Computed values

When monoclinic CsKWO2F4 (Cm) (under biaxial strain of +1.5% in the (001) plane) is calculated with GGA-PBEsol (remark: without LO-TO splitting), the top optical phonon is 860 cm⁻¹.
We ran HSE06 hybrid DFT on cubic CaPdAg4 (F-43m) and found that its volume is 20 Å³ per atom.